Computed values

Task: estimate the r2SCAN+rVV10 result for Ba2Bi2S5 [C2/m].
Answer: atomic volume 29.9 Å3/atom